Computed values

We ran DFT (r2SCAN) on Sr8PtP2 (space group C2/m) and found that its elastic tensor component C46 is 1.5 GPa. We ran DFT (r2SCAN) on TbNiGa4 (space group Cmcm) and found that its Ni–Ga nearest-neighbor distance is 2.31 Å, its Ga–Ga nearest-neighbor distance is 2.58 Å and its Tb–Ga nearest-neighbor distance is 2.89 Å. When V2MnGa2 (space group C2/m) is calculated with DFT (r2SCAN), the V–V nearest-neighbor distance is 2.56 Å, the V–Mn nearest-neighbor distance is 2.59 Å and the Mn–Ga nearest-neighbor distance is 2.60 Å. We ran r²SCAN shifted to the HSE06 gap on BaAs2O6 (space group P-31m) and found that its refractive index in the long-wavelength limit is 1.80, its high-frequency relative permittivity is 3.25, its refractive index at a wavelength of 589 nm is 1.82, its birefringence in the long-wavelength limit is 0.016, its 589 nm birefringence is 0.018 and its Abbe's number is 53. We ran DFT (r2SCAN) on CeCu2Ge2 (space group I4/mmm) and found that its Ce 5d partial density of states at the Fermi level per eV per Ce atom is 0.33, its Ce 4f partial density of states at the Fermi level per eV per Ce atom is 0.63, its Cu 3d partial density of states at the Fermi level per eV per Cu atom is 0.065, its Ge 4s partial density of states at the Fermi level per eV per Ge atom is 0.010 and its Ge 4p partial density of states at the Fermi level per eV per Ge atom is 0.19. When LaZnAl11O19 (space group P63mc) is calculated with r²SCAN + spin-orbit coupling, the r2SCAN E_g w/ SOC is 4.84 eV. When SmMoO4Br (space group P-1) is calculated with DFT (r2SCAN), the energy spacing of the two uppermost valence bands is 0.60 eV. We ran DFT (r2SCAN) on BiPaV2O8 (space group I-4m2) and found that its Pa local moment is 0.22 μB.